1. V₂Cr₃Si₃ in #72, (001) slab: r²SCAN surface energy per unit area 2.01 J m-2
2. BaNd₂NiO₅ in #71: r²SCAN min ω_opt(Γ) 25 cm^-1
3. SrGa₂Te₄ in #66: HSE06 with spin-orbit coupling where it matters, at 300 K HSE06 density-of-states hole mass mdh 0.65 m_e
4. BaDy₂MnO₅ in #62, (001) slab: r2SCAN+U surface energy per unit area 1.24 J m-2
5. Ti7Sn4 in C2/m: r2SCAN+rVV10 mass per unit volume 6.46 g/cc, decomposition energy ΔEd (compound minus competing phases) 25 meV per atom, energy of cohesion 4.79 eV atom⁻¹, electronic DOS g(EF) 0.63 per eV per atom
6. Ho₄OsGe in #62: r2SCAN+rVV10 rigidity modulus 34 GPa, tensile modulus 89 GPa
7. NbV₁₅P₆₄ in #5: r²SCAN (remark: the magnetic order is undecided) maximum local moment m_max 1.71 μB, saturation magnetisation μ_0M_s 0.00 T
8. lithium digermanate in #37: HSE06 calculated direct band gap 5.48 eV, calculated band gap including spin-orbit coupling 5.33 eV
9. CdSiN₂ in #33: a search for surface states (r2SCAN+rVV10) calculated in-gap extent of unoccupied surface states below the bulk CBM 0.16 eV, calculated extension of filled surface states into the gap from the valence band edge 0.31 eV, calculated total extent of surface states into the band gap 0.47 eV
10. K₂Gd₂Sb₂Se₉ in #12: HSE06 calculated VBM–CBM gap 1.53 eV
11. MgCoAl2 in Cmcm, (010) surface: RPBE DFT-RPBE adsorption energy E_ads of N -0.54 eV
12. Al₂Si₂O₇ in #15: DD-RSH-CAM calculated minimum direct energy gap less the fundamental gap with the dielectric-dependent range-separated hybrid DD-RSH-CAM 0.00 eV